crystal	symmetry	case	method	result
MgPt5Ga	P4/mmm	As substituting for Ga, 1 in 4	r2SCAN+SOC	average DOS within approximately ±0.4 eV of the Fermi level 0.670 states/eV per atom
monoclinic NbVW2Ti4C8	No. 12	-	r²SCAN	volume 10.2 Å3/atom
monoclinic terbium orthoniobate	No. 15	-	PBEsol	shortest interatomic contact 1.859 Å
tetragonal Ag2ZnSiO4(100)	No. 82	7.4 Å film	MS0	E_vac − E_VBM 6.38 eV
hexagonal titanium(II) selenide(11-20)	No. 187	8.4 Å film	HSE06	workfunction 3.80 eV
Sc2NiAl	-	(110) slab, about 9 Å thick	LDA	average DOS within approximately ±0.2 eV of the Fermi level 0.827 states/eV per atom
rhombohedral TiMoC(11-20)	No. 160	6.0 Å film	r2SCAN+SOC	surface formation energy 3.20 J m-2
1T-VS2	P-3m1	C substituting for S, 1 in 18	rVV10	average DOS within approximately ±0.4 eV of the Fermi level 0.598 states/eV per atom; spin polarization near the Fermi level 19.83 %; total magnetic moment per cell 4.392 μB; highest spin magnetic moment among all atomic sites 0.676 μB